DFT results

formula & symmetry & system & method & remark & γ_surf [J m⁻²] \\
\hline
DyFe₂B₂(104) & I4/mmm & - & r²SCAN & - & 2.2 \\
HgBeTe2 & I-42d & (103) surface & r2SCAN+rVV10 & - & 0.5 \\
VNi₂P₃(010) & Pnma & spin-restricted & r²SCAN & - & 0.9 \\
HfZr₅N₆(10-1) & C2/m & - & r²SCAN & - & 1.6 \\
Sc4Ni2C5 & Pmm2 & (100) surface, no spin & r²SCAN & - & 2.1 \\
KGaSb₄(103) & Pnma & - & r²SCAN & - & 0.5 \\
CaZn₅(0001) & P6/mmm & - & r²SCAN & - & 1.2 \\
PbTi₂O₆(20-1) & C2/m & - & r²SCAN & - & 0.9 \\
LiLu₄Ge₄(120) & Pnma & - & r²SCAN & - & 1.2 \\
GeMoO₄(310) & I4₁md & - & r²SCAN & - & 1.1 \\
In(SeO₃)(OH) & P-1 & (001) surface & r²SCAN & - & 0.3 \\
Cs₄Tl₂O(10-11) & R-3m & - & r²SCAN & perhaps lowered by a distortion & 0.2 \\
Zr₄CuP(211) & P4/mcc & - & r²SCAN & - & 1.8 \\
BaPd₄Bi₂(310) & I4/mcm & - & r²SCAN & - & 0.7 \\
Zn₄OS₃(331) & P-43m & - & r²SCAN & may be polar & 0.7 \\
antifluorite Rb₂O(211) & Fm-3m & - & r2SCAN+rVV10 & - & 0.4 \\
Ta2V2C3 & C2/m & (31-1) surface & r²SCAN & - & 2.1 \\
Zn₃MnS₄(11-20) & P3m1 & - & r2SCAN+U & - & 0.5 \\
MgAg₅(131) & Cmmm & - & r²SCAN & - & 0.9 \\
Sc₆SeS₅(131) & C2/m & - & r²SCAN & - & 0.6 \\
MgHg₂CdTe₄(001) & I-4 & - & r²SCAN & - & 0.2 \\
La5Sb4Te & Immm & (103) surface & r2SCAN+rVV10 & - & 0.9 \\
ordered Ba₀.₇₅Ca₀.₂₅O(0001) & R-3c & - & r²SCAN & perhaps lowered by a distortion & 0.4 \\
AgInGeS4 & I-4 & (101) surface & r2SCAN+rVV10 & may be polar & 0.6 \\